First-principles data

Formula	Case	Functional	Remark	Energy of the segregated solute minus that of the solute on a substitutional site in bulk TiSi2 [eV]
Si-for-Ti substitution at the (101) twin interface in TiSi2 with the C54 structure	substituting on the most compressed Ti site, one antisite atom per 0.80 nm², with a the shortest axis and c the longest	DFT (r2SCAN)	not checked against measurements	-0.04